According to PET-OMAD-S (machine-learned potential), a neutral Al vacancy (site 2 of 4) in Ti2TaRuAl4 (Pmm2) (32-atom cell, from the pure elements) has a formation enthalpy of 2.43 eV.